Calculated properties

AlPN2, sheet | DFT (PBE) | unit-cell edge length a: 2.913 angstrom | cell length b: 5.194 angstrom | average nearest-neighbor distance: 1.724 angstrom | distance between the outermost atomic planes: 3.594 angstrom | shortest P–neighbor distance in the first coordination shell: 1.647 angstrom | maximum distance from P to its first-shell neighbors: 1.776 angstrom
tetragonal Cl₆HgK₂Sn (P4/mmm) | DFT (PBE) | unit-cell edge length a: 5.452 angstrom | c lattice constant: 10.89 angstrom | volumetric mass density: 3.130 g/cc | average nearest-neighbor distance: 2.891 angstrom